| Compound | Symmetry | System | Functional | Remark | Result |
|---|---|---|---|---|---|
| bilayer of GaSe-type GaInS2 (S-Ga-In-S from the bottom) on SnS2 in AbC AccA stacking | - | sites labeled bottom to top, uppercase for anions and lowercase for cations, strained to the same lattice parameter | optB86b-vdW | not checked against measurements | valence band maximum relative to the vacuum above -6.668 eV; conduction band minimum relative to the vacuum above -5.731 eV |
| monoclinic HfO2 | P21/c | Sc on Hf's site next to W on Hf's site, charge +2, spin 1/2, about C1 symmetry | DD-PBE0 on HSE06 geometries | - | net spin on all the Hf atoms -0.03 electrons; net spin on all the O atoms 1.04 electrons; net spin on all the Sc atoms -0.01 electrons; net spin on all the W atoms 0.00 electrons |
| amorphous InZnO_x (In/Zn = 1/5) | - | Zn atom (with a share of the trapped electrons; neighbours O at 1.91 and 2.03 Å; nearest metal Zn at 2.34 Å; 2.6 Å from the defect) at interstitial H (charge -1; as a hydroxyl; nearest metals Zn at 2.3 Å, Zn at 2.3 Å, Zn at 2.6 Å, In at 2.6 Å and In at 2.6 Å) | r2SCAN meta-GGA | a learned potential made the glass; metals trap two of the electrons, and in HSE06 such forms are almost never as stable as charge +1 | gain of s electrons in the atom's sphere (relative to the same atom without the defect) 0.15 |
| CuBr(110) | - | reaction Cu(PMe3)* + PMe3(g) → Cu(PMe3)2* at a top Cu atom (originally bonded to 3 Br), 1.78 nm² surface cell | rev-vdW-DF2//r2SCAN+rVV10 | not checked against measurements; a state may be metastable; the whole slab distorted, so it may not be the real surface | reaction energy of the ligand's uptake -1.05 eV |
| monoclinic ZrO2 | P21/c | Cl on O's site next to Ga on Zr's site, charge -1, spin 1/2, on the O site with 3 Zr at a mean 2.09 Å, about C1 symmetry, nucleus: Zr with 7 O at 2.03 to 2.32 Å, 3.97 Å from the atom with the most spin | DD-PBE0 on HSE06 geometries | this charge is never the stable one | net spin on the atom (in its Voronoi cell) 0.024 electrons |
| gaseous SOF3 | - | name: trifluorooxosulfur | binary-encounter-Bethe (BEB) theory on G0W0 levels//ωB97X-D3(BJ) | not checked against measurements | total electron-impact ionization cross section at 12 eV 0.00607 Å²; total electron-impact ionization cross section at 15 eV 0.131 Å²; total electron-impact ionization cross section at 20 eV 0.991 Å²; total electron-impact ionization cross section at 30 eV 3.25 Å²; total electron-impact ionization cross section at 50 eV 5.84 Å²; total electron-impact ionization cross section at 70 eV 6.95 Å² |
| decomposition of chemisorbed or physisorbed AlH(CH3)2 to surface-bound Al(CH3)2 and H on Al/Ru-terminated RuAl(110) | - | - | harmonic transition-state theory on RPBE//rev-vdW-DF2 | it probably has a faster way to split | log10 of the forward rate constant in s⁻¹ (200 °C) 12.5; log10 of the forward rate constant in s⁻¹ (300 °C) 12.9; log10 of the forward rate constant in s⁻¹ (400 °C) 13.1; log10 of the backward rate constant in s⁻¹ (300 °C, per site at unit coverages) 12.1; log10 of the reaction probability per collision from the gas (300 °C) 0.0 |
| wurtzite-type ZnO with cadmium substituted on 25% of the cation sites | - | +1% biaxially strained (0001) film, disorder represented by a single Zn36Cd12O48 SQS, concerted polarization flip through the flat-layered hexagonal structure | r2SCAN+rVV10 | this method missed its lab check; real films switch at far lower fields | intrinsic coercive field from the path's steepest slope (forward) 21.6 MV/cm; intrinsic coercive field from the path's steepest slope (backward) 21.7 MV/cm |
| ordered In0.25Al0.75As | P-43m, #215 | B replacing As (B_As), alloy with ordered site occupancies | DD-RSH-CAM | not converged with the cell's size | transition level above valence band (0/-1) 0.49 eV; transition level below conduction band (0/-1) 1.77 eV; transition level above valence band (-1/-2) 0.81 eV; transition level below conduction band (-1/-2) 1.45 eV |
| α-cristobalite SiO2(101) with 4.9 single silanols per nm² | - | etch step (*NH)SiF3 + HF(g) + H2O(g) → *NH2 + H2O(g) + SiF4(g) (HF breaking the last Si-N back bond, with H2O as the proton's relay), 1.63 nm² cell | RPBE//r2SCAN+rVV10 | r2SCAN+rVV10 missed its lab check on barriers; a lower path may exist; the reference surface relaxed to a lower form | transition-state energy (relative to the separated reactants) 0.41 eV |
| gaseous IrCl2(OH) | - | name: dichloro(hydroxo)iridium | binary-encounter-Bethe (BEB) theory on G0W0 levels//ωB97X-D3(BJ) | not checked against measurements; a ground state's spin is unsure | total electron-impact ionization cross section at 10 eV 0.203 Å²; total electron-impact ionization cross section at 12 eV 0.901 Å²; total electron-impact ionization cross section at 15 eV 2.74 Å²; total electron-impact ionization cross section at 20 eV 6.28 Å²; total electron-impact ionization cross section at 30 eV 10.9 Å²; total electron-impact ionization cross section at 50 eV 14.6 Å² |
| Cl/CoSi2(111) (adatom, Si-terminated surface, preadsorbed CO at 3.6 nm⁻²) | - | surface cell area 1.12 nm² | optB88-vdW//rev-vdW-DF2 | the same calculation in rev-vdW-DF2 missed its lab check on clean surfaces | adsorption energy (negative if bound) -3.27 eV; change in adsorption energy from the clean surface (positive if weaker) -0.11 eV |
| clean (100) facet of TiN | - | ordered monolayer of the thiol C12H23F3S (R-SH → RS* + ½ H2, R = 12,12,12-trifluorododecyl) | optB88-vdW on rev-vdW-DF2 geometries | not checked against measurements; a small difference, which magnifies errors | reaction energy per added molecule (on going from 3.20 to 3.74 per nm², negative if favourable) -2.5 eV; reaction energy per added molecule (on going from 3.74 to 4.48 per nm², negative if favourable) -3.0 eV |
| amorphous multicomponent oxide with In, Ga and Zn cations in a mole ratio of 2:1:1 | - | random O atom, defects: none | r2SCAN with half a core hole | such values missed their lab check; a learned potential made the glass | centroid of the O K-edge absorption (over 528 to 548 eV, with 1 eV broadening, calibrated to ZnO's measured peak, mean over the 4 sites where it's bonded to 1 In, 2 Ga and 1 Zn) 539.01 eV; centroid of the O K-edge absorption (over 528 to 548 eV, with 1 eV broadening, calibrated to ZnO's measured peak, mean over the 5 sites where it's bonded to 1 In, 1 Ga and 1 Zn) 538.71 eV |
| the aqueous cleavage of the Ti-O bond of Ti(OH)3-OTi(OH)3 (a cluster model of TiO2) by F⁻ | - | no further explicit waters, etchant at 1 mol/L, a path on which the metal first binds the new group | ωB97M-V/C-PCM//B3LYP-D4 | this method missed its lab check; includes the metal's uptake of water; the metal may hold too few waters; with so few waters the separated reactants lie too high, so the etchant seems too reactive; forms with a further bridge, which can be much lower, were left out | Gibbs energy of the reactant complex relative to the separated reactants (25 °C) -74.8 kJ/mol; Gibbs energy of the first transition state relative to the separated reactants (Ti-F forms, 25 °C) -57.2 kJ/mol; Gibbs energy of the intermediate relative to the separated reactants (with the bond whole and a new group other than water on the metal, 25 °C) -95.2 kJ/mol; Gibbs energy of the second transition state relative to the separated reactants (Ti-O breaks, 25 °C) -47.5 kJ/mol; Gibbs energy of the product complex relative to the separated reactants (25 °C) -57.7 kJ/mol |
| C-type yttria | - | defect pair of Ca replacing Y and F replacing O (Ca_Y–F_O), energetically preferred configuration in each charge state | HSE06 hybrid DFT | the supercell may bias an open shell's anisotropy; it may have changed its form; not checked against measurements | transition level above the valence band top at +2% biaxial strain in the (001) plane in the most favourable orientation (+1/0) 0.405 eV |
| carbon | Fd-3m, #227 | defect pair of O at a substitutional site and O at a substitutional site (O_C–O_C), charge -2, C2h symmetry, atom: one of the defect's two O, with 2 C as neighbours | r2SCAN meta-GGA | - | on-site force constant (stiffest axis, with all other atoms held) 55.3 eV/Å²; on-site force constant (middle axis, with all other atoms held) 36.2 eV/Å²; on-site force constant (softest axis, with all other atoms held) 11.8 eV/Å² |
| SiMe3Cl adsorbed on Ge(111), with one H on each top Ge atom | - | molecularly adsorbed at 0.80 per nm² | r2SCAN+rVV10 | - | net Bader charge on the adsorbate -0.01 e; vacuum level shift on adsorption -0.28 eV |
| interstitial H near the interface of Al2O3 on Si(001) | - | 0.1 Å into the Si from interface 1, the upper (001) face of Si against Al2O3, bonded to 1 O at charge +1, bonded to 1 Si at charge -1, Fermi level at the VBM of Si, against H2 molecules | HSE06 hybrid DFT | one site in one model; not checked against measurements | formation energy (charge +1) 0.22 eV; formation energy (charge 0) 0.83 eV; formation energy (charge -1) 1.47 eV |
| vacuum-separated Hf0.5Zr0.5O2 (001) slab containing 6 cation planes and constructed from the antipolar orthorhombic structure (space group Pbca) | - | 10.0 × 5.2 × 5.1 Å indexing cell, Hf,Zr alternating planes, bare, 2 Y_Hf with 1 V_O per 53 Å² cell, dopants in the sub-surface cation layer | PBEsol on r2SCAN+rVV10 geometries | not checked against measurements; includes a lasting rearrangement of the host | solution energy (taking up bixbyite Y2O3 and giving off monoclinic HfO2) -0.274 eV per Y; change on doping in the vacuum-level step (face near the dopants minus far face) 1.03 eV |
| silicon monovacancy near the interface of Si2N2O with the (001) face of silicon | - | 3.5 Å deep in Si, measured from interface 1 | HISS | one site in one model; a nearby site is lower; a lower state of another sort isn't counted; a broken-symmetry spin state; the same calculation in HSE06 missed its lab check | transition level above valence band of Si (0/-1) 1.07 eV |
| polar orthorhombic (Pca21) ZrO2 with Sc on 6.25% of the cation sites, compensating vacancies on 1.56% of the O sites and uncompensated vacancies on 3.12% of the O sites | - | stress-free, one quasi-random Zr30Sc2O61 cell, uniform polarization reversal through the tetragonal structure | DFT (PBEsol) | not checked against measurements; probably an upper bound | switching barrier 31.4 meV per formula unit |
| α-Al2O3 | R-3c | interstitial Co, charge 0, spin 1/2, about C1 symmetry, nucleus: Al with 5 O at 1.81 to 2.22 Å and 1 Co at 2.07 Å, 2.07 Å from the atom with the most spin | HSE06 hybrid DFT | this charge is never the stable one | quadrupole coupling eQVzz/h of ²⁷Al -18.6 MHz; field-gradient asymmetry η 0.07; net spin on the atom (in its Voronoi cell) -0.088 electrons; net s spin on the atom (in its PAW sphere) -0.039 electrons; net p spin on the atom (in its PAW sphere) -0.030 electrons; net d spin on the atom (in its PAW sphere) -0.006 electrons |
| amorphous SiC:H dielectric whose H atomic fraction is 42% (represented by Si40C44H60) | - | reaction Si-H + HBr → Si-Br + H2 of one molecule with one Si-H bond, one 1.5 Å bond chosen for a low-energy saddle point, first coordination shell 1 H + 3 C around the attacked Si and 1 Si around the leaving H | PBE0-D3(BJ) on r2SCAN+rVV10 geometries | the same calculation in r2SCAN+rVV10 missed its lab check on reaction energies; the glass is a bond-switching model | reaction energy (from the free gas and the empty glass, with the by-product removed to the gas, negative if favourable) -0.71 eV |
| AlN(0001) slab with three F adatoms per four first-layer Al atoms | - | surface Al atom (bonded to 3 N, and to Br of the adsorbate; 1.8 Å below the adsorbate-free surface's top heavy atom) beside intact adsorbed HBr, surface coverage 1.00 nm⁻² | r2SCAN ΔSCF on r2SCAN+rVV10 geometries | its lab check passed, but had no case like this; the slab has an unscreened polarization field; at best metastable, as a reacted form is lower; a bond of the surface opens | final-state (screening) part of the Al 2p3/2 shift (relative to the substrate's own line) 0.08 eV |
| one oxygen atom introduced into the amorphous Zr41Si11N48 structure | - | averaged over the simulated samples, no tunneling contribution | RPBE + harmonic transition-state theory on rescaled r2SCAN geometries and vibrations | not checked against measurements; a most stable site has a host atom moved to another place, and a lower one may have been missed; the glass itself settled at a site, which makes this unsure; leaves out a cell with no converged saddle; for H in metallic glasses such barriers are mostly above the measured ones; a learned potential made the glass; may be off by several orders of magnitude | log10 of the diffusivity in m²/s (25 °C) -46.9; log10 of the diffusivity in m²/s (100 °C) -38.7; log10 of the diffusivity in m²/s (400 °C) -24.4 |
| the reaction Sc(Me-amd)Cp2* → Sc(cyclo[CCHCHCHCH])(Me-amd)(Cp)* + H* on Al/Sc-terminated Al3Sc(111) precovered with 2.0 Me-amd per nm² | - | 2.03 nm² cell, Me-amd: N,N'-dimethylacetamidinate | rev-vdW-DF2 | - | C-H distance in the transition state (breaking bond) 1.72 Å; magnitude of the transition state's imaginary frequency (rigid slab) 1002 cm-1; net Bader charge on the adsorbate in the transition state -0.97 e; zero-point correction to the forward barrier -0.20 eV |
| amorphous In-Ga oxide (In:Ga = 3:1) | - | O atom (bonded to 3 In and 1 Ga; 3.02 Å from the defect) at an O vacancy holding one H (charge -1; as H on metal; the missing O was bonded to 3 In and 1 Ga; nearest metals In at 2.1 Å, In at 2.2 Å, Ga at 2.5 Å, In at 2.7 Å and In at 3.6 Å) | HSE06 on r2SCAN geometries | such values missed their lab check; a learned potential made the glass; it may ionize in a larger cell; metals trap two of the electrons, and in HSE06 such forms are almost never as stable as charge +1 | quadrupole coupling C_Q of ¹⁷O 2.82 MHz |
| F/Si(100)-(2×1) (1 ML, one F per dimer atom) | - | C atom (in C2H5O; bonded to 2 H, O and C) of reacted Si(OEt)4 (split into C6H15FO3Si (with F from the slab, with no bond to the surface) and C2H5O (on Si)), surface coverage 0.85 nm⁻² | HSE06 ΔSCF on r2SCAN+rVV10 geometries | its lab check passed, but had no case like this; other products may be lower | core-level C 1s binding energy (from the vacuum level of the adsorbate-free surface, calibrated to one measured line) 291.83 eV |
| an O vacancy near the interface of Al-doped HfO2/SiO2 on Si(001) | - | 0.2 Å into the amorphous HfO2 from interface 3, the second interface of SiO2 with HfO2, total charge 0, reaction: the O vacancy + H2 → 2 H on its cations | HSE06 hybrid DFT | one path at one site in one model; not checked against measurements | forward barrier 0.38 eV; reverse barrier 0.34 eV; reaction energy (final less initial state) 0.04 eV |
| single Sc atom on suspended graphene with a hexavacancy (one C6 ring missing) whose 6 rim atoms are each saturated with one F | - | - | HSE06+rVV10 on r2SCAN+rVV10 geometries | the same calculation in r2SCAN+rVV10 missed its lab check | energy relative to the free atom (at the transition state for passing through) -1.47 eV; energy relative to an adatom on the pristine sheet (at the transition state for passing through) -0.27 eV |
| copper | Fm-3m, #225 | Ni-H pair (Ni on Cu's site and interstitial H), 3.14 Å pair in a 108-site cell, 3 host atoms common to both first shells, H–Cu coordination number 6 | r2SCAN meta-GGA | not checked against measurements | binding energy (positive if they attract) -0.026 eV |